Calculated properties

LuHf$_{2}$NbO$_{8}$ (I-4); DFT-PBEsol; m$_{e}$*: 2.09 m₀
Cs$_{3}$TaO$_{2}$S$_{2}$ (Imm2); DFT-PBEsol; m$_{e}$*: 0.55 m₀